- Bi$_{2}$CaO$_{4}$ [C2/m, no. 12], substitutional manganese impurity at the calcium site (Mn$_{Ca}$): HSE transition level ε(2+/+) measured from the VBM 1.27 eV, transition level ε(2+/+) measured down from the CBM 1.65 eV, transition level ε(+/0) measured from the VBM 1.60 eV, transition level ε(+/0) measured down from the CBM 1.32 eV